Crystal  Symmetry  Theory  Remark  Result
Sc8Si5C  I-4  DFT-PBEsol  -  density of states N(E) averaged over approximately EF ± 0.4 eV 0.503 states/eV per atom; VRH shear modulus G 47.86 GPa; Young's modulus (Voigt–Reuss–Hill average) 122.0 GPa; ω_max(Γ) of the simulation cell 412.9 1/cm; ν (Hill average) 0.274; polycrystalline longitudinal sound velocity 6.753 km s⁻¹
Pd3CdMgSi  R3m  DFT-PBEsol  -  density of states N(E) averaged over approximately EF ± 0.4 eV 0.276 states/eV per atom
AuPt3Ru2V2  Fmmm  DFT (r2SCAN)  doubtful  density of states N(E) averaged over approximately EF ± 0.4 eV 0.821 states/eV per atom; electron spin polarization in an energy window around EF 44.21 %; ω_max(Γ) of the simulation cell 237.5 1/cm; highest spin magnetic moment among all atomic sites 1.413 μB
PbTi2  Cmcm  vdW-DF3-opt2  -  density of states N(E) averaged over approximately EF ± 0.4 eV 1.077 states/eV per atom
SnInCu2Pd4  Cmmm  hybrid DFT (HSE06)  -  density of states N(E) averaged over approximately EF ± 0.4 eV 0.262 states/eV per atom; VRH shear modulus G 50.32 GPa; Young's modulus (Voigt–Reuss–Hill average) 135.6 GPa; ω_max(Γ) of the simulation cell 206.3 1/cm; E_mix (ref. Pd2CuIn and Pd2CuSn, both I4/mmm) -5.778 meV atom⁻¹; ν (Hill average) 0.347
Pb2SnIr3  R32  AM05  -  density of states N(E) averaged over approximately EF ± 0.4 eV 0.537 states/eV per atom; E_mix (ref. IrSn and IrPb, both P63/mmc) 2.792 meV atom⁻¹
NiZnAl4  I41/amd  BEEF-vdW  -  density of states N(E) averaged over approximately EF ± 0.4 eV 0.316 states/eV per atom
SnGaZn4Y6  C2/m  hybrid DFT (HSE06)  -  density of states N(E) averaged over approximately EF ± 0.4 eV 0.472 states/eV per atom
Zr3C2As  P63/mmc  hybrid DFT (HSE06)  -  density of states N(E) averaged over approximately EF ± 0.4 eV 0.263 states/eV per atom
IrCo3Sc2  R-3m  DFT (r2SCAN)  doubtful: a missing or small moment may come from starting with too little spin, or none  density of states N(E) averaged over approximately EF ± 0.4 eV 1.185 states/eV per atom; ω_max(Γ) of the simulation cell 305.9 1/cm
CuLa2  Pnnm  BEEF-vdW  -  density of states N(E) averaged over approximately EF ± 0.4 eV 1.682 states/eV per atom
Ti5ZrC6  P-3m1  PBEsol+SOC  -  density of states N(E) averaged over approximately EF ± 0.4 eV 0.168 states/eV per atom